Simulation summary

BLYP gives the (001) surface of La2In (space group Pnma) (9.8 Å film) (remark: doubtful: it includes the strain energy of another functional's geometry) a γ_surf of 0.67 J m-2. DFT-r2SCAN predicts that a C_O center (site 8 of 8) in monoclinic silica (SiO₂) (space group C2/m, monoclinic) (1 in every 24 substituted) has a substitution energy E_sub of 7.98 eV. DFT-HSE06 gives In substituting for Ta in NiTa2O6 (space group P42/mnm) (1 in 8) (remark: doubtful) a calculated width of the largest electronic gap close to E_F of 1.101 eV. DFT-r2SCAN predicts that a Mo_Sn center in hexagonal Cu₃Sn (space group P6₃/mmc, hexagonal) (1 in every 6 substituted) has a substitution energy E_sub of 2.14 eV.